Computed values

Calculations on LaHfN2 [Fd-3m] with r2SCAN yield a magnetic moment of 0.0 μ_B/atom.
With r²SCAN+D4, we obtain for Nb2CSe2 [No. 164] a magnetic moment of 0.0 μ_B/atom.